formula & symmetry & theory & remark & ΔE$_{mix}$ vs. P4/mmm Pt$_2$AgGa and P4/mmm Pd$_2$AgGa [meV per atom] \\
\hline
Pd$_3$PtAg$_2$Ga$_2$ & I4mm & AM05 & doubtful: it includes the strain energy of another functional's geometry & -4.267 \\